interstitial Si near the interface of Si4O5N2 on Si(001), 1.6 Å into the Si from interface 1, bonded to 1 N + 1 O + 1 Si at charge +2, bonded to 2 Si at charge -1; hybrid DFT (HSE06) (remark: one site in one model; the defect moves or rebonds away from this site); net spin magnetic moment in charge state 0: 0.00 μ_B; shortest interatomic distance from the Si atom to a bonded neighbor, Si, charge state 0: 2.236 angstrom; atomic charge of Si in the intrinsic atomic orbital basis, charge state 0: -0.14 e
monoclinic ZrO<sub>2</sub> [P2<sub>1</sub>/c, #14], vacancy-La pair (V<sub>O</sub>–La<sub>Zr</sub>), charge -2, spin 1/2, on the O site with 3 Zr at a mean 2.09 Å, about C1 symmetry, nucleus: Zr with 6 O at 2.16 to 2.46 Å, with the most spin; DD-PBE0 on HSE06 geometries (remark: hardly checked against measurements for such a metal; much of the isotropic part may be the PAW potential's error; the isotropic part is numerically unsure by about 3 MHz; the orbital term is left out, and may be large; the isotropic part lacks core polarization); isotropic ⁹¹Zr HFCC: -24.6 MHz
the gas-phase dissociation Si2Br6 → SiBr3 + SiBr3, parent molecule: hexabromodisilane; CCSD(T)//ωB97X-D3(BJ) (remark: not checked against measurements); energy required to break the bond at T = 0 K: 3.21 eV
loss of one Cl atom from adsorbed MoOCl<sub>3</sub> to the Mo(110) surface, leaving MoOCl<sub>2</sub>* and Cl*, at a C<sub>2</sub>H<sub>5</sub> precoverage of 3.6 per nm², A = 1.12 nm²; optB88-vdW//rev-vdW-DF2 (remark: the same calculation in rev-vdW-DF2 missed its lab check on clean surfaces' barriers; it may split as it lands; the layer rearranges into a higher form than its reference, and a lower one may exist; further bonds break past the saddle); activation barrier relative to the adsorbed reactant: 0.14 eV
Ni(C<sub>2</sub>H<sub>5</sub>)Cl on the Al-terminated (10-11) surface of Ni<sub>2</sub>Al<sub>3</sub>; rev-vdW-DF2; d_Ni–Cl of the adsorbed species: 2.35 angstrom
N vacancy near the interface of SiO<sub>2</sub> deposited on the polar faces of GaN, depth 0.7 Å in GaN, interface 2 = N-polar (000-1) GaN meeting SiO<sub>2</sub>, 3 Ga + 1 Si nearest neighbours; hybrid DFT (HSE06) (remark: one site in one model; a metastable level; the defect moves or rebonds away from this site; this method missed its lab check; includes rebonding); E<sub>T</sub>,vert(+2→+1) − E<sub>V</sub>(GaN): 2.74 eV; Franck-Condon shift in the final state of the +2 → +1 charge transition: 2.44 eV; offset ΔQ of the potential energy minima in the configuration coordinate diagram, +2/+1: 8.7 amu^½ Å
InGaZnO<sub>4</sub> [P2/m, #10], Zn-W pair (Zn<sub>Ga</sub>–W<sub>In</sub>), Ga and Zn ordered in rows, charge +1, spin 1/2, on the In site with 6 O at a mean 2.19 Å, about C1 symmetry, nucleus: Zn with 5 O at 1.96 to 2.25 Å, part of the defect, 3.68 Å from the atom with the most spin; hybrid DFT (HSE06) (remark: the isotropic part lacks core polarization); smallest-magnitude principal value of the ⁶⁷Zn hyperfine tensor: 1.08 MHz; intermediate-magnitude principal value of the ⁶⁷Zn hyperfine tensor: 1.17 MHz; largest-magnitude principal value of the ⁶⁷Zn hyperfine tensor: 1.34 MHz
amorphous In-Ga-Zn-O (In:Ga:Zn = 1:3:2), O atom (bonded to 2 In, 1 Ga and 1 Zn; 2.82 Å from the defect) at interstitial H (charge +1; as a hydroxyl; nearest metals Zn at 2.3 Å, In at 2.6 Å, Ga at 2.8 Å, Zn at 2.9 Å and Ga at 2.9 Å); HSE06 on r2SCAN geometries (remark: such values missed their lab check; a learned potential made the glass; includes a lasting rearrangement of the glass); ¹⁷O quadrupole coupling constant (C_Q): 3.17 MHz
nickel at a Σ3 (112)[1-10] symmetrical tilt grain boundary in face-centered cubic rhodium, sitting substitutionally on Rh positions, solute excess counted as 5.65 solute atoms per nm²; DFT (PBEsol) (remark: the functionals differ on the solute's moment); magnetic moment of the Ni impurity: 0.00 μ_B
anatase TiO2 with 3 Sb for Ti and 1 Li for Ti in 16 formula units, lowest arrangement found, stress-free, space group C2, the ideal anatase cell's axes a ≤ b, single domain at 0 K and fixed strain; DFT-LDA (remark: the same calculation in r2SCAN+rVV10 missed its lab check); large-signal permittivity along b over ±1 MV/cm: 33.4; electric-field-induced polarisation at 1 MV/cm along the stiffer of +b and −b: 2.86 μC/cm²; charged energy density for a b-axis field of 1 MV/cm with the dielectrically stiffer polarity: 1.43 J/cm³; field-induced polarization at 1 MV/cm along b in the softer sense: 2.87 μC/cm²; stored energy density at 1 MV/cm along the b axis for the softer field polarity: 1.43 J/cm³
dissociation of adsorbed HCOOH into CHOH* and O* on Ru(10-15) bearing 2.2 trimethylenemethane per nm², 1.35 nm² cell, tmm: trimethylenemethane; harmonic transition-state theory on rev-vdW-DF2 (remark: this method missed its lab check on clean surfaces' barriers; the layer rearranges into a lower form than its reference; the layer has a lower arrangement that the search missed; counts from the reactant's rearranged layer; the search may have missed a lower arrangement of the layer); log10 of the reverse rate constant in s⁻¹ at 300 °C, per site at unit coverages: -0.5
ordered Hf<sub>0.5</sub>Zr<sub>0.5</sub>O<sub>2</sub> [P2<sub>1</sub>, #4], Zr-site Pt (Pt<sub>Zr</sub>), chemically ordered alloy; DD-RSH-CAM; shortest Pt–O separation, defect charge +3: 1.94 angstrom; magnitude of the Pt displacement from its lattice site for defect charge +3: 0.32 angstrom; shortest Pt–O separation, defect charge +1: 1.95 angstrom; magnitude of the Pt displacement from its lattice site for defect charge +1: 0.38 angstrom; shortest Pt–O separation, defect charge 0: 1.97 angstrom; magnitude of the Pt displacement from its lattice site for defect charge 0: 0.35 angstrom
amorphous In-Ga-Zn-O (In:Ga:Zn = 2:1:3), Zn atom (bonded to 4 O; to 5 O without the defect; 2.49 Å from the defect) at an O vacancy holding one H (charge +1; as H on metal; the missing O was bonded to 2 In, 1 Ga and 1 Zn; nearest metals Ga at 1.7 Å, In at 2.2 Å, In at 2.5 Å, Zn at 2.5 Å and Ga at 3.2 Å); LAK on r2SCAN geometries (remark: such values missed their lab check; a learned potential made the glass); electric quadrupole interaction constant C_Q(⁶⁷Zn): 23.1 MHz
amorphous In-Ga-Zn-O (In:Ga:Zn = 4:1:1), In atom (bonded to 6 O; 2.58 Å from the defect) at interstitial H (charge -1; as a hydroxyl; nearest metals Zn at 2.3 Å, In at 2.6 Å, In at 2.6 Å, Zn at 2.9 Å and In at 3.0 Å); HSE06 on r2SCAN geometries (remark: such values missed their lab check, which had only other elements; a learned potential made the glass; it may ionize in a larger cell; metals trap two of the electrons, and in HSE06 such forms are almost never as stable as charge +1); ¹¹⁵In quadrupolar coupling constant C_Q: -164 MHz
a single Mn adatom on Fe(100); transition-state theory on RPBE (remark: the same calculation in r2SCAN+rVV10 missed its lab check on barriers; functionals disagree on its spin); rate constant k<sub>hop</sub>(25 °C) per path, easiest direction: 1.1e+10 s⁻¹; rate constant k<sub>hop</sub>(100 °C) per path, easiest direction: 3e+10 s⁻¹
an extra Li atom in amorphous HfSiO4, charge +1, Fermi level at mid-gap, mean over cells' lowest sites; PBEsol on r2SCAN geometries (remark: not checked against measurements; a learned potential made the glass; the glass settled further in some cells); heat of solution relative to bulk Li: -2.57 eV; solution energy relative to an isolated Li atom: -4.25 eV